{"compound": "Rb₂MgHF₃", "system": "(100) surface slab, thickness ≈ 10 Å, indexed as {100} in the underlying tetragonal cell, Tl substituted for the outermost Rb", "method": "SOGGA", "calculated bandgap [eV]": 2.32}
{"compound": "BaAg2SiSe2Te2", "space_group": "C2", "system": "Bi substituting for Se, 1 in 8", "method": "optB88-vdW", "remark": "doubtful: it includes the strain energy of another functional's geometry", "substitution energy E_sub [eV]": 2.06}
{"compound": "CoGeTe (001)", "space_group": "Pbca, No. 61", "system": "11.0 Å slab", "method": "HISS+SOC", "valence band maximum below the vacuum level [eV]": 5.54}
{"compound": "Zr₄NbGa₃", "space_group": "I4/mcm, No. 140", "method": "r2SCAN meta-GGA", "calculated bandgap [eV]": 0.00}
{"compound": "ordered Sn₀.₅Ge₀.₅", "space_group": "R3m, No. 160", "system": "neutral missing Sn atom (site 4 of 7), 42-atom simulation cell", "method": "DFT (PBEsol)", "density of states within about 0.4 eV of the Fermi energy [states/eV per atom]": 0.237}
{"compound": "Mg3IrCu2", "space_group": "P-3m1", "system": "(10-10) surface, 3.8 Å film", "method": "HSE06 hybrid DFT", "work function φ [eV]": 3.08}
{"compound": "RhPCl₂", "system": "As dopant on a P site in a sheet, sublattice concentration 1/9", "method": "HSE03", "remark": "doubtful", "electron affinity χ [eV]": 4.79}
{"compound": "TaB", "space_group": "Cmcm", "system": "Cl substituting for B, 12.5% Cl", "method": "DFT (PBEsol)", "density of states within about 0.4 eV of the Fermi energy [states/eV per atom]": 0.328}